DFT results

The band of the O-H stretch of weakly hydrogen-bonded OH bonded to Si (one mode per cell) at the reacting site after the step O-H* + HfCp(NMe2)3 → O-Hf(C5H5)(NMe2)2* + HNMe2 on α-cristobalite SiO$_{2}$(101) surface with 4.9 single silanol groups per nm² (cell area 1.6 nm²) was studied in rev-vdW-DF2 (remark: not checked against measurements; the product may have lower forms), where its I$_{IR}$ per cell (E ⊥ surface) equals 0.0 km/mol. Mg on C's site in C [Fd-3m] (charge 0, spin 1, about C3v symmetry) was studied in DD-PBE0 on HSE06 geometries (remark: such values missed their lab check; not corrected for spin contamination), where its spin-spin contribution to the zero-field splitting D equals 2181 MHz and its absolute value of the rhombic ZFS parameter E (spin-spin part) equals 0.00 MHz. The reaction MoO2Cl2 → MoO2Cl* + Cl* at a full inhibitor layer of butanoic acid (bound by nPrCOOH → C4H7O* + O* + ½ H2; 3.9 per nm²) on clean Mo(110) (1.54 nm² supercell) was studied in optB88-vdW//r2SCAN+rVV10 (remark: not checked against measurements; a lower path may exist; the inhibitors move aside, over an unknown barrier; the top may be a constrained point on the way into the layer), where its E$_{TS}$ relative to the separated reactants equals -0.53 eV. An O atom (bonded to 1 In and 2 Ga; 3.98 Å from the defect) at interstitial H (charge -1; as a hydroxyl; nearest metals Ga at 2.5 Å, Ga at 2.6 Å, Zn at 2.6 Å, In at 2.7 Å and Ga at 2.8 Å) in a-InGaZnO$_{4}$ (cooling rate 270 K/ps) was studied in DFT (r2SCAN) (remark: such values missed their lab check; a learned potential made the glass; it may ionize in a larger cell; metals trap two of the electrons, and in HSE06 such forms are almost never as stable as charge +1; includes a lasting rearrangement of the glass; the sign means little, as η is near 1), where its NQCC C_Q for ¹⁷O equals -5.00 MHz and its η (EFG) equals 1. the non-symmetric ($\bar{1}$ 1 $\bar{1}$0)/(1 0 1) boundary between C11b MoSi$_{2}$ crystallites misoriented by 56° was studied in DFT (r2SCAN), where its V$_{xs}$/A equals 0.41 angstrom, its nearest-neighbor Si-Si distance (shortest) equals 2.27 angstrom, its shortest Si–Mo interatomic distance equals 2.44 angstrom and its nearest-neighbor Mo-Mo distance (shortest) equals 3.02 angstrom. Within optB88-vdW//rev-vdW-DF2, *AlHCl₂ → *AlCl₂ + *H over Ir(111) (remark: this method puts whole depositions too far uphill; a bond is so stretched that an adsorbate may be little more than its pieces) is found to have an energy change of the surface reaction, each species adsorbed on its own of 0.08 eV. Within HSE06 ΔSCF on r2SCAN geometries, a N$_{\mathrm{O}}$-V$_{\mathrm{O}}$ pair in sinoite (N$_{2}$OSi$_{2}$) (charge -1, atom: O with 2 Si at 1.62 to 1.63 Å, 3.6 Å from the defect) (remark: such values missed their lab check) is found to have a ΔBE(O 1s) vs. defect-free bulk of -0.66 eV. the reaction of liquid water with GeH(SiH$_{3}$)(OH)-H (a cluster model of SiGe) that breaks the Ge-H bond (extra explicit H2O: 3, medium: pure water, mechanism: direct with no adduct) was studied in ωB97M-V/C-PCM//B3LYP-D4 (remark: this method missed its lab check; the change with temperature is unreliable; ωB97M-V's barriers for Ge and SiGe are far above those from measured etch rates), where its log10 of the Eyring rate constant per bond (s⁻¹) in pure water at 80 °C equals -13.7 and its log10 of the Eyring rate constant per bond (s⁻¹) in pure water at 160 °C equals -10.3. Within PBEsol ΔSCF on r2SCAN+rVV10 geometries, a surface Hf atom (bonded to 6 O, and to O of the adsorbate; 1.6 Å below the adsorbate-free surface's top heavy atom; one of 2 alike) beside the adsorbed product of the step O-Hf(OMe)3* + H2O → O-Hf(OH)(OMe)2* + MeOH (earlier: Hf(OMe)4 monomer binds at O-H and loses OMe as MeOH) on hydroxylated m-HfO$_{2}$($\bar{1}$11) slab with 2.3 singly coordinated and 2.3 bridge-bonded OH groups per nm² of surface (0.76 nm⁻² coverage) (remark: its lab check passed, but had no case like this; the product may have lower forms; less sure for a transition metal in a compound) is found to have a Hf 4f7/2 BE shift from the substrate signal of 0.16 eV. Within rev-vdW-DF2//r2SCAN+rVV10, the reaction Hf(PMe3)* + PMe3(g) → Hf(PMe3)2* at a top Hf atom (originally bonded to already come out onto the surface, 6.3 Å from its site, and has 6 F) on fluorinated monoclinic HfO2(-111), with 18.3 F per nm² (in a rebuilt form of the surface, 1.31 nm² cell) (remark: not checked against measurements; a state may be metastable; the surface has many rebuilt forms, and lower ones may exist; the surface is metastable, as it has a lower form) is found to have a ΔE$_{rxn}$ for the ligand-uptake step of -1.24 eV. The reaction Si-F + H2 → Si-H + HF of one molecule with one Si-F bond in fluorosilicate glass (SiOF) with 7% F (modelled as Si36F8O68) (at one 1.58 Å bond picked for a low product, with the attacked Si bonded to 1 F and 3 O, and the leaving F to 1 Si) was studied in rev-vdW-DF2 on r2SCAN+rVV10 geometries (remark: the same calculation in r2SCAN+rVV10 missed its lab check on reaction energies; the glass is a bond-switching model), where its reaction energy (relative to the gas-phase molecule and pristine glass, by-product in the gas phase, negative if exothermic) equals 1.25 eV. Within transition-state theory with Eckart tunneling on ωB97M-V//ωB97X-D3(BJ), the gas-phase reaction MoO2Br2 + SiH3OH → MoO2(OSiH3)Br + HBr (second reactant: a molecular model of a lone silanol, in its smallest model; surface modeled: silica) (remark: not checked against measurements) is found to have a log10(k$_{∞}$/cm³ molecule⁻¹ s⁻¹) at 100 °C of -20.0, a log10(k$_{∞}$/cm³ molecule⁻¹ s⁻¹) at 200 °C of -18.9, a log10(k$_{∞}$/cm³ molecule⁻¹ s⁻¹) at 300 °C of -18.2 and a log10(k$_{∞}$/cm³ molecule⁻¹ s⁻¹) at 400 °C of -17.6. An O atom (bonded to 4 Zn; 3.21 Å from the defect) at an O vacancy holding two H (charge 0; as two H on metals; the missing O was bonded to 1 Ga and 2 Zn; nearest metals Zn at 1.8 Å, Zn at 1.9 Å, Ga at 2.4 Å, Zn at 3.3 Å and Ga at 3.3 Å) in amorphous mixed oxide of indium, gallium and zinc in the atomic proportions 1:1:4 was studied in DFT (r2SCAN) (remark: such values missed their lab check; a learned potential made the glass), where its NQCC C_Q for ¹⁷O equals 3.80 MHz and its η (EFG) equals 0.52. Within rev-vdW-DF2 on r2SCAN+rVV10 geometries, one Ir atom on defect-free freestanding single-layer 1T-HfS$_{2}$ (remark: the same calculation in r2SCAN+rVV10 missed its lab check) is found to have an E$_{b}$ at the lowest-energy site, relative to the free atom (positive = bound) of 5.23 eV. Within harmonic transition-state theory on RPBE//rev-vdW-DF2, the reaction Rh(C2H4)2(Cp)* → Rh(cyclo[CCHCHCHCH])(C2H4)2* + H* on Rh(111) precovered with 5.7 NH per nm² (surface cell area 1.57 nm²) (remark: may be too fast, as any rise to the separated fragments isn't counted; the reactant is unbound in this method, so this means little) is found to have a log10 k$_{f}$(200 °C) in s⁻¹ of -1.1, a log10 k$_{f}$(300 °C) in s⁻¹ of 1.4 and a log10 k$_{f}$(400 °C) in s⁻¹ of 3.1. the aqueous species Co(C$_{4}$H$_{5}$O$_{6}$)(H$_{2}$O)$_{4}$⁺ (octahedral, quartet, ligand bound by 1 alcohol OH and 1 carboxyl O, protonated at alcohol O, carboxyl O and coordinated alcohol O; ligand, in any protonation state: L-tartrate) was studied in ωB97M-V/SMD//B3LYP-D4 with no outer waters, where its IAO charge on Co equals 1.43 e, its intrinsic atomic orbital charge on the L-tartrate ligand equals -0.74 e, its mean IAO partial charge on the H₂O ligands equals 0.08 e, its max q$_{IAO}$(H) equals 0.435 e and its atomic spin population of cobalt equals 2.80. Within PBEsol (partly with r2SCAN force constants) + T-matrix, Pb on Si's site in diamond cubic Si [Fd-3m] (neutral) (remark: not checked against measurements) is found to have a resonant frequency of phonon–defect scattering of 1.8 THz. An O atom (bonded to 2 Ga and 1 Zn; 3.54 Å from the defect) at an O vacancy (charge +2; the missing O was bonded to 2 In and 1 Ga; nearest metals Ga at 2.2 Å, In at 2.5 Å, In at 2.6 Å, Ga at 3.1 Å and In at 3.4 Å) in amorphous mixed oxide of indium, gallium and zinc in the atomic proportions 1:4:1 was studied in DFT (r2SCAN) (remark: not checked against measurements; a learned potential made the glass; without the cell's charged background, about 0.2 eV higher per unit of positive charge; with the core hole its sign may differ), where its O 1s binding energy shift in the initial-state approximation, relative to the O mean in the pristine film equals 0.27 eV and its initial-state oxygen 1s core-electron binding energy minus that of the same atom without the defect equals 0.30 eV. Within harmonic transition-state theory on rev-vdW-DF2, the reaction SiHI* → SiH* + I* on Si-terminated ZrSi2(021) (axes c < a < b) (remark: this method missed its lab check on barriers) is found to have a log10 k$_{f}$(200 °C) in s⁻¹ of 11.1, a log10 k$_{f}$(300 °C) in s⁻¹ of 11.3, a log10 k$_{f}$(400 °C) in s⁻¹ of 11.5 and a log10 of the site-normalized backward rate constant in s⁻¹ at unit coverages, 300 °C of 3.0. The reaction MoCl5 → MoCl5* (between the inhibitors) at a full inhibitor layer of 1-hexyne (bound by BuCCH → C6H9* + ½ H2; 5.6 per nm²) on clean (100)-oriented TiN surface (1.78 nm² supercell) was studied in rev-vdW-DF2//r2SCAN+rVV10 (remark: not checked against measurements; the adsorbed precursor is ionized, so this holds only at about one per cell; the inhibitors move aside, over an unknown barrier; the top may be a constrained point on the way into the layer), where its ΔE‡ (from the adsorbed state) equals 1.19 eV. A self-supporting film (orientation (110), thickness 0.76 nm) of NiSi$_{2}$ [Fm$\bar{3}$m] (4 monolayers, 300 K, transport along [1$\bar{1}$0]) was studied in DFT (r2SCAN) (remark: not checked against measurements), where its width-normalized ballistic conductance equals 4.35 G₀/nm, its area-normalized ballistic conductance equals 0.443 ×10¹⁵ S/m², its ballistic conductance per unit area relative to bulk equals 0.803 and its (σ/τ)/(σ/τ)_bulk at equal constant τ equals 0.864. 1/3[1$\bar{1}$00](0001) slip in InN [P6$_{3}$mc] (glide-set plane, p-type with a carrier density of 10×10²⁰ cm^-3) was studied in HSE06 on r2SCAN geometries (remark: not checked against measurements; the cell has little or no gap), where its unstable stacking energy, atoms relaxed only perpendicular to the fault plane equals 1345 mJ/m² and its γ-surface energy at the full slip vector, atoms relaxed only perpendicular to the slip plane equals 97.5 mJ/m². the gas-phase dissociative electron attachment e⁻ + AsEt → As + C2H5⁻ was studied in CCSD(T)//ωB97X-D3(BJ) (remark: not checked against measurements), where its thermodynamic threshold (T = 0 K) equals 2.37 eV. Within PBEsol on HSE06 geometries, the model's 2 O atoms bonded to two Hf and one Si in the amorphous SiO2 on the channel's lower face in a stack of HfO$_{2}$/SiO$_{2}$/Si(001) stack with Al doping in the dielectric (remark: atoms' shifts narrowly missed their lab check; one small model of the interface; includes this model's interface dipole) is found to have a mean O 1s binding energy shift in the initial-state approximation with respect to the average line position within the amorphous SiO$_{2}$ on top of the channel of 0.31 eV, a minimum O 1s core-electron binding energy (CEBE) shift in the initial-state picture, relative to the mean CEBE inside the amorphous SiO$_{2}$ atop the channel of 0.19 eV and a highest O 1s binding-energy shift in the initial-state approximation, referenced to the average inside the amorphous SiO$_{2}$ on top of the channel of 0.43 eV. the elementary step *Al(C$_{2}$H$_{5}$) + *H → *Al + *C$_{2}$H$_{6}$ on the Al-terminated (110) surface of Al$_{3}$Ti was studied in rev-vdW-DF2 (remark: this method missed its lab check), where its activation barrier with respect to the separately adsorbed reactants equals 1.70 eV. Within RPBE ΔSCF on r2SCAN+rVV10 geometries, a surface Al atom (bonded to 6 Ni and 2 Al, and to Ga of the adsorbate; 0.2 Å above the adsorbate-free surface's top heavy atom) beside intact adsorbed GaEt3 on NiAl(110) (clean surface) (1.08 nm⁻² coverage) (remark: its lab check passed, but had no case like this; at best metastable, as a reacted form is lower) is found to have an Al 2p3/2 BE shift from the substrate signal of 0.38 eV. Within r2SCAN+rVV10 + harmonic transition-state theory on rescaled r2SCAN geometries and vibrations, diffusion of interstitial P in AlTi [P4/mmm] (along the slowest direction, in the (001) plane) (remark: not checked against measurements; run without spin, though r2SCAN would give the crystal moments; most of the impurity would be trapped at vacancies, so a measured diffusivity would be lower) is found to have a log10 diffusivity (m²/s, T = 100 °C) of -28.8, a log10 diffusivity (m²/s, T = 400 °C) of -18.5, a log10 diffusivity (m²/s, T = 800 °C) of -13.7, an activation energy for diffusion from the Arrhenius slope at 400 °C of 1.72 eV and a log₁₀[D₀/(m² s⁻¹)] at 400 °C of -5.6. Within r2SCAN + harmonic transition-state theory on rescaled RPBE geometries and vibrations, N migration by the interstitial mechanism in Co [P63/mmc] (ferromagnetic, in the fastest direction, within the (001) plane) (remark: the same calculation in RPBE missed its lab check on diffusivities; this functional tends to overestimate metals' moments) is found to have a log10 diffusivity (m²/s, T = 100 °C) of -24.6, a log10 diffusivity (m²/s, T = 400 °C) of -16.4, a log10 diffusivity (m²/s, T = 800 °C) of -12.6, an activation energy for diffusion from the Arrhenius slope at 400 °C of 1.36 eV and a log₁₀[D₀/(m² s⁻¹)] at 400 °C of -6.2. Within ωB97M-V/SMD//B3LYP-D4, the first transition state in the aqueous cleavage of the In-Sb bond of In(OH)2(H2O)-SbH2 (a cluster model of InSb) by acid hydrolysis with H3O⁺ (3 further explicit waters, etchant at 1 mol/L, hydrolysis; at this point: 3 H transfers) is found to have an In-Sb Wiberg bond order (bond to the leaving group) of 0.80, an intrinsic atomic orbital (IAO) charge on the In center of 1.35 e and an IAO charge on the leaving Sb of 0.37 e. Within r2SCAN+rVV10 on rescaled rev-vdW-DF2 geometries, As in place of one Ni atom 4.0 Å below the Ni/Si-terminated NiSi(111) surface (axes b < a < c) (remark: the same calculation in rev-vdW-DF2 missed its lab check on pure metals; metastable, as a structure with a displaced host atom lies over 1 eV lower) is found to have a ΔE for host + AsH$_{3}$(g) → host with As replacing one Ni + 3/2 H$_{2}$(g) + Ni(s, ferromagnetic) of 2.86 eV. a bilayer of GaSe-type In2SSe (S-In-In-Se from the bottom) on InSe in AbbA AbbA stacking (sites labeled bottom to top, uppercase for anions and lowercase for cations, strained to the same lattice parameter) was studied in rev-vdW-DF2 (remark: not checked against measurements), where its electrostatic potential offset between vacuum plateaus (top minus bottom) equals 235.9 mV. Sr-doped tetragonal (P42/nmc) ZrO$_{2}$ with Sr on 3.12% of cation sites and compensating vacancies on 1.56% of O sites (epitaxial constraint: polar phase (001), biaxial strain 0%, orientation of lowest energy for this phase, 1 SQS, Zr$_{31}$SrO$_{63}$) was studied in DFT (LDA) (remark: not checked against measurements), where its mean optical dielectric constant equals 5.47.